PBEsol predicts that Si: silicon with 1 B and 1 Sb added, and 4 Si removed, structure c60b60 has an energy from the start of -1.36 eV.
r2SCAN gives NaSr2Pd2 [Immm] a volume of 26.9 Å³/atom.